Simulation summary

When the gas-phase dissociative ionization e⁻ + TiF2(NMe2) → TiF2⁺ + NMe2 + 2 e⁻ is calculated with B2GP-PLYP-D3(BJ)//ωB97X-D3(BJ) (remark: not checked against measurements), the thermochemical threshold energy at 0 K is 11.61 eV.
When the gas-phase ion-pair formation e⁻ + HfF4(NMe3) → HfF3(NMe3)⁺ + F⁻ + e⁻ is calculated with B2GP-PLYP-D3(BJ)//ωB97X-D3(BJ) (remark: not checked against measurements), the thermochemical threshold energy at 0 K is 8.99 eV.
When the gas-phase dissociative electron attachment e⁻ + Sc(SiH3)Cl2 → Sc(SiH3)Cl + Cl⁻ is calculated with B2GP-PLYP-D3(BJ)//ωB97X-D3(BJ) (remark: not checked against measurements), the thermochemical threshold energy at 0 K is 1.81 eV.
We ran PBE0-D3(BJ)//ωB97X-D3(BJ) on dissociative ionization of gas-phase BaF2 by electron impact to give BaF⁺ + F + 2e⁻ (remark: not checked against measurements) and found that its thermochemical threshold energy at 0 K is 10.68 eV.
When the appearance of Cl⁺ from gaseous SnCl3I under electron impact (co-products: SnCl2I + 2 e⁻) is calculated with r2SCAN-D4//ωB97X-D3(BJ) (remark: not checked against measurements), the thermochemical threshold energy at 0 K is 16.42 eV.
When the YCl2⁺ + NCO⁻ channel in the electron-impact ion-pair dissociation of gas-phase YCl2(NCO) is calculated with PBE0-D3(BJ)//ωB97X-D3(BJ) (remark: not checked against measurements), the thermochemical threshold energy at 0 K is 8.40 eV.
When the gas-phase dissociative electron attachment e⁻ + triaz → CH3CHNNNCH(CH3)2 + CH3⁻ (parent molecule: the neutral radical of the 1,3-diisopropyltriazenido ligand) is calculated with r2SCAN-D4//ωB97X-D3(BJ) (remark: not checked against measurements), the thermochemical threshold energy at 0 K is 1.47 eV.
We ran ωB97M-V//ωB97X-D3(BJ) on the gas-phase dissociative electron attachment e⁻ + SnMeEt → SnMe⁻ + C2H5 (remark: not checked against measurements) and found that its thermochemical threshold energy at 0 K is 1.33 eV.
We ran PBE0-D3(BJ)//ωB97X-D3(BJ) on the gas-phase dissociative electron attachment e⁻ + SiH2(OMe)2 → SiH(OMe)2⁻ + H (remark: not checked against measurements) and found that its thermochemical threshold energy at 0 K is 2.64 eV.
We ran r2SCAN-D4//ωB97X-D3(BJ) on the gas-phase DEA channel NbCl5(OH2) + e⁻ → NbCl5⁻ + H2O (remark: not checked against measurements) and found that its thermochemical threshold energy at 0 K is -2.32 eV.
When the gas-phase dissociative electron attachment e⁻ + BH(NHMe)2 → BH(NHMe) + NHMe⁻ is calculated with PBE0-D3(BJ)//ωB97X-D3(BJ) (remark: not checked against measurements), the thermochemical threshold energy at 0 K is 4.82 eV.
We ran r2SCAN-D4//ωB97X-D3(BJ) on the gas-phase ion-pair formation e⁻ + AlCl3(PMe3) → AlCl3⁻ + PMe3⁺ + e⁻ (remark: not checked against measurements) and found that its thermochemical threshold energy at 0 K is 7.68 eV.